Calculated properties

| Compound | System | Functional | Remark | Result |
|---|---|---|---|---|
| Sn on Ga's site with added F near the interface of amorphous SiO2 on amorphous InGaZnO4 (model 2) | 3.9 Å into the amorphous InGaZnO4 from interface 1 | hybrid DFT (HSE06) | one site in one model; not checked against measurements | ΔE of the passivation reaction with F2 molecules as reference, EF = midgap of a-InGaZnO4 (ΔE < 0 exothermic) -1.18 eV; reaction energy for passivating the defect with HF and liberating 1/2 H2, Fermi level at the middle of the amorphous InGaZnO4 band gap (exothermic negative) 1.73 eV |
| SiO2 on Si(001) (model 3) | Si dangling bond (backed by three Si, a centre of the Pb family) with added F near the interface, 0.9 Å into the Si from interface 1 | HISS | one site in one model; the site was built around H, so may be tight; a lower structure may be missing; not checked against measurements | passivation energy E_pass vs. molecular F2 (EF = Ev + Eg/2 of Si, exothermic if negative) -5.07 eV; passivation reaction energy ΔEr (products minus reactants, HF source, 1/2 H2 by-product, EF at mid-gap of Si) -2.03 eV |
| missing O atom with 2 F atoms added, near the boundary of amorphous Al2O3 on amorphous InGaZnO4 | 2.0 Å into the amorphous Al2O3 from interface 2 | HISS | one site in one model; a lower structure may be missing; not checked against measurements | ΔE of the passivation reaction with F2 molecules as reference, EF = midgap of a-InGaZnO4 (ΔE < 0 exothermic) -4.93 eV; E_pass for passivation with 2 HF molecules and H2 evolution, negative if exothermic, EF = midgap of amorphous InGaZnO4 1.15 eV |